Calculated properties

reaction cyclo[CH(SiCl)CHCHCHCH]* → cyclo[CH(Si)CHCHCHCH]* + Cl* on Si-terminated NiSi2(111)
functional: rev-vdW-DF2
remark: this method missed its lab check
activation barrier from the adsorbed reactant: 0.53 eV

InGaZnO4 (amorphous, low density, 4.75 g/cm³), Ga atom (bonded to 4 O; 2.74 Å from the defect) at an O vacancy (charge +2; the missing O was bonded to 2 In and 1 Ga; nearest metals In at 1.9 Å, In at 2.5 Å, Ga at 2.7 Å, Ga at 3.4 Å and In at 3.8 Å)
functional: r²SCAN
remark: such values missed their lab check; a learned potential made the glass
quadrupole coupling C_Q of ⁷¹Ga: -24.1 MHz
field-gradient asymmetry η: 0.39

clean Si0.75Ge0.25(001)-2×1, strained to the lattice of Si (−1.0%), reaction PH3(g) → PH2* + H* (dissociative adsorption) at the two atoms of one dimer (bare Ge and bare Ge), 2.36 nm² cell
functional: r2SCAN+rVV10
remark: one random arrangement of the alloy
length of the new P-Ge bond in the product: 2.33 Å
length of the new H-Ge bond in the product: 1.53 Å

F on O's site in amorphous In-Ga-Zn oxide (In:Ga:Zn = 3:1:2), charge -1, as a fluoride ion, with two electrons trapped near it, with F bonded to In at 2.08 Å, In at 2.43 Å
functional: r²SCAN
remark: a learned potential made the glass; in a larger cell the conduction band may take its electrons; the ion has left its site, so it's more like an interstitial near a neutral vacancy
highest harmonic wavenumber of the defect's atoms, with the host held: 385 cm-1
Bader charge of that F: -0.80 e

diamond cubic Si [Fd-3m], interstitial Mg, charge +2, atom: Mg with 10 Si at 2.50 to 2.78 Å, part of the defect
functional: r2SCAN ΔSCF
remark: such values missed their lab check, which had only other elements; one k-point can split like atoms by about 0.3 eV; the frozen core may make Mg's shifts 10 to 20% too large
core-level Mg 2p binding-energy shift (relative to Mg on Si's site at charge -2): 4.08 eV
initial-state part of the Mg 2p shift (relative to Mg on Si's site at charge -2): 3.90 eV
final-state (screening) part of the Mg 2p shift (relative to Mg on Si's site at charge -2): 0.18 eV

amorphous In-Ga-Zn oxide (In:Ga:Zn = 4:2:3), In atom (with a share of the trapped electrons; neighbours O at 2.07, 2.09, 2.13 and 2.61 Å; nearest metal In at 2.75 Å; 3.02 Å from the defect) at interstitial H (charge -1; as a hydroxyl; nearest metals In at 2.6 Å, In at 2.7 Å, In at 3.0 Å, Zn at 3.0 Å and In at 3.2 Å)
functional: LAK ΔSCF on r2SCAN geometries
remark: not checked against measurements; a learned potential made the glass; metals trap two of the electrons, and in HSE06 such forms are almost never as stable as charge +1; without the cell's charged background, about 0.2 eV higher per unit of positive charge
core-level In 3d binding-energy shift (relative to its element's mean in the defect-free film): -0.61 eV

gas-phase reaction P(OEt)3 → P(OEt)2 + OEt
functional: a collision-limit estimate on ωB97M-V//PBE0-D3(BJ)
remark: not checked against measurements
log10 of an upper bound on the high-pressure rate constant in s⁻¹ (200 °C): -21.7
log10 of an upper bound on the high-pressure rate constant in s⁻¹ (300 °C): -14.3
log10 of an upper bound on the high-pressure rate constant in s⁻¹ (400 °C): -9.0

gas-phase dissociative ionization e⁻ + ZnMeEt → ZnMe + C2H5⁺ + 2 e⁻
functional: PBE0-D3(BJ)//ωB97X-D3(BJ)
remark: not checked against measurements
thermochemical threshold energy at 0 K: 10.90 eV

dissociation of adsorbed COH into adsorbed CO and adsorbed H on the Si-terminated (021) surface of C49-TiSi2 (indexed with a < c < b)
functional: RPBE//rev-vdW-DF2
activation barrier from the adsorbed reactant: 0.81 eV

GaN (wurtzite), Sc content 50% of cation sites, (0001) film, -2% biaxial strain, Ga24Sc24N48 SQS cell, homogeneous polarization switching via the h-BN-like structure
functional: r²SCAN
remark: the same calculation in r2SCAN+rVV10 missed its lab check; real films switch at far lower fields
intrinsic coercive field from the path's steepest slope (forward): 23.6 MV/cm
intrinsic coercive field from the path's steepest slope (backward): 23.3 MV/cm

Σ13[001](320) symmetrical tilt grain boundary in body-centered cubic molybdenum
functional: RPBE
remark: not checked against measurements
work of separation: 3.99 J/m²

clean (110)-oriented NiAl surface, surface Ni atom (bonded to 6 Al and 4 Ni, and to Ti of the adsorbate; 0.1 Å below the adsorbate-free surface's top heavy atom) beside intact adsorbed TiI4, θ = 1.08 nm⁻²
functional: r2SCAN ΔSCF on r2SCAN+rVV10 geometries
remark: its lab check passed, but had no case like this; at best metastable, as a reacted form is lower
core-level Ni 2p3/2 binding energy (from the Fermi level, calibrated to one measured line): 853.41 eV
core-level Ni 2p3/2 binding-energy shift (relative to the substrate's own line): 0.54 eV
initial-state part of the Ni 2p3/2 shift (relative to the substrate's own line): 0.67 eV
final-state (screening) part of the Ni 2p3/2 shift (relative to the substrate's own line): -0.13 eV